* SnSe in P63mc: DFT (r2SCAN) structural energy difference relative to the I4/mmm form 120.6 meV atom⁻¹
* Zn2MgS3 in No. 20: SevenNet-0+D3(BJ) (machine-learned potential) formation energy from the elements -1.1 eV/atom
* Cu4Sn2SeSTe4 in Cm: PET-OMAD-S (machine-learned potential) (remark: without LO-TO splitting) top zone-centre optical mode 285 cm^-1
* Ag2ScNaCl6 in No. 146, at 3 GPa: optPBE-vdW (remark: doubtful) average electron effective mass 2.45 m_e
* MgCu2-type Zn2Zr: DFT (PBEsol) formation energy from the elements -0.3 eV/atom; vs experiment: formation enthalpy -148 kJ/mol, or -0.512 eV/atom (298 K)
* C2H6Cd in No. 14, +4.5% shear strain between [010] and [100]: HSE06+D3 calculated Eg 4.8 eV
* TlSeO2F in No. 11: SOGGA11 (remark: doubtful) average electron effective mass 1.06 m_e
* HfPdP in P-62m: DFT (r2SCAN) density of electronic states g(E) within roughly 0.2 eV on either side of the Fermi level 0.523 states/eV per atom
* Nb2Hf2Si3 in No. 12: DFT (r2SCAN) density of electronic states g(E) within roughly 0.2 eV on either side of the Fermi level 0.334 states/eV per atom
* TiCdAg2SSe3 in No. 38: DFT (r2SCAN) direction-averaged hole mass mh (harmonic mean) 0.652 m_e
* Ta4Ti in No. 69: DFT (PBEsol) density of electronic states g(E) within roughly 0.2 eV on either side of the Fermi level 1.529 states/eV per atom
* strontium indium sulfide in No. 97: PET-MAD-S 1.6 (machine-learned potential) (remark: without LO-TO splitting) top zone-centre optical mode 352 cm^-1
* Lu2Ge2Te7 in No. 12: DFT (PBEsol) crystal density 6.102 g/cc, average nearest-neighbor distance 2.687 Å, cell length a 10.08 Å, b 11.47 Å, cell length c 6.625 Å, conventional unit-cell parameter β 99.33 degrees
* cubic CaSiO3 perovskite in Pm-3m: r2SCAN+D3(BJ)-ATM calculated Eg 5.0 eV
* SnFeLaN in No. 129, spins alternating (001) planes: hybrid DFT (HSE06) net spin moment 0.0 μ_B/atom
* Mo3W2Ta3 in No. 47: MACE-MPA-0 (machine-learned potential) wavenumber of the lowest-lying optical phonon at the Brillouin zone centre (negative if imaginary) 115.3 cm^-1